| Compound | Space group | Functional | Bulk modulus K [GPa] |
|---|---|---|---|
| AlWO3 | R3c | r2SCAN+U | 206 |
| B$_2$NOF$_7$ | P1 | r2SCAN+rVV10 | 17 |
| LiTl2IrO6 | P21/c | DFT (r2SCAN) | 91 |
| CrGeO3 | P-31m | DFT (r2SCAN) | 135 |
| RbSr$_{10}$SnSb$_9$ | Iba2 | r2SCAN+rVV10 | 34 |
| Ni$_2$FeS$_3$ | Pnma | DFT (r2SCAN) | 103 |
| Cu$_5$Zn$_4$Al | P4/mmm | DFT (r2SCAN) | 136 |
| RbNiO2 | C2/m | r2SCAN+U | 38 |
| CsBiSc$_2$O$_6$ | R$\bar{3}$ | DFT (r2SCAN) | 49 |
| LiMg4Cu4Ge4 | Pmm2 | r2SCAN+rVV10 | 81 |
| V$_7$MnFe$_{16}$Ga$_4$Al$_4$ | I4/mmm | DFT (r2SCAN) | 238 |
| ordered AlSb$_{0.8}$P$_{0.2}$ | R3m | r2SCAN+rVV10 | 61 |